Computed values

compound, symmetry, method, remark, result
CeErTe3, "Cmcm, #63", r2SCAN+rVV10 shifted to the HSE06 gap, 4f levels left out, theoretical blueshift of the absorption onset from the bandgap 0.73 eV; direct absorption onset at α = 10 μm⁻¹ 2.24 eV; direct-transition absorption coefficient α(589 nm) 6.9 per μm; ideal solar conversion efficiency of a 0.5 micron thick PV cell without phonon-assisted absorption 7.6 %
NiAs-type IrSb, -, r²SCAN, -, per-atom electron population of the occupied Ir(5d) states 8.2; DOS-weighted average of E − EF over occupied Ir 5d states -3.11 eV; per-atom electron population of the occupied Sb(5s) states 1.6; DOS-weighted average of E − EF over occupied Sb 5s states -10.46 eV; per-atom electron population of the occupied Sb(5p) states 3.2; DOS-weighted average of E − EF over occupied Sb 5p states -4.61 eV
AgRhF6, P-1, r²SCAN, -, average volume per atom 13.4 A^3/atom
Sr7Pd2Ag2, "Imm2, #44", r²SCAN, -, unscreened intraband plasma energy 2.67 eV; minimum Drude plasma frequency over polarization directions 2.58 eV; lowest-energy plasmon 6.42 eV; localized surface plasmon resonance quality factor −ε1/ε2 at 633 nm 0.96; total solar absorptance of an opaque surface 39 %; T_lum (film thickness 10 nm) 52 %
Sc2PuBr6, "C2/m, #12", r2SCAN+rVV10, -, Sc-site μ_spin magnitude (incl. SOC) 0.51 μ_B; Pu-site μ_spin magnitude (incl. SOC) 5.09 μ_B
Ti2TaRu, "P4/mmm, #123", r²SCAN, -, dNN(Ti–Ru) 2.65 Å; dNN(Ti–Ta) 2.86 Å
RbMnInCl4, P21/m, r2SCAN+U+rVV10, -, average Rb Bader charge 0.88 e; average Mn Bader charge 1.39 e; average In Bader charge 0.77 e; average Cl Bader charge -0.76 e
BaSrCuTe3, Cmcm, r2SCAN+rVV10, -, average Ba Bader charge 1.40 e; average Sr Bader charge 1.46 e; average Cu Bader charge 0.18 e; average Te Bader charge -1.01 e
Y2Rh2O7, Fd-3m, r²SCAN, -, Curie temperature (Tc) 182 K; TMF 308 K; paramagnetic Curie–Weiss temperature 308 K; spin wave (SW) bandwidth WSW 220 meV
VFeRuGa, "F-43m, #216", r²SCAN, -, per-atom electron population of the occupied V(3d) states 3.8; DOS-weighted average of E − EF over occupied V 3d states -2.81 eV; per-atom electron population of the occupied Fe(3d) states 6.9; DOS-weighted average of E − EF over occupied Fe 3d states -1.99 eV; per-atom electron population of the occupied Ru(4d) states 7.4; DOS-weighted average of E − EF over occupied Ru 4d states -3.21 eV
MnRh3Ga4, "P4/mmm, #123", r²SCAN, -, magnetic moment per atom 0.34 μB per atom
Ru3Ga2Ge, "Cmmm, #65", r²SCAN, -, ρλ figure of merit along the worst transport axis 9.98 ×10⁻¹⁶ Ω m²
hemimorphite (Zn4Si2O7(OH)2·H2O), -, r²SCAN, -, n-type DOS effective mass 0.43 m₀; effective density of states in the conduction band at 300 K 7e+18 cm^-3; energy of the next conduction band above the lowest one 3.45 eV; mh 4.9 m₀; hole density-of-states effective mass 7.8 m₀; hole effective density of states (Nv) at 300 K 5.4e+20 cm^-3
AgIn5Ga2, "Cmcm, #63", r²SCAN, -, nearest-neighbour Ga–Ga distance 2.72 Å; dNN(Ag–Ga) 2.83 Å; dNN(Ag–In) 2.87 Å; dNN(In–Ga) 2.96 Å
Gd3Cu2CmO8, "P4mm, #99", r2SCAN+U, -, largest sphere-integrated spin magnetisation 6.85 μ_B
Ba2AuZnGe2, "P-6m2, #187", r²SCAN, -, rigidity modulus 28.2 GPa; elastic modulus 71.0 GPa; Poisson ratio (ν) 0.26; crystal density 6.73 g/cc; modulus of hydrostatic compression 48.2 GPa; AU 0.08